SevenNet-l3i5 (machine-learned potential) gives ordered Ta0.5Nb0.5C (010) [C2/m, No. 12] (d_slab = 4.7 Å) a surface formation energy of 2.86 J/m².